{"formula": "monoclinic Rb₂TlNpBr₆", "sg": "P2₁/c", "xc": "r2SCAN+U", "formation energy from the elements [eV per atom]": -1.80}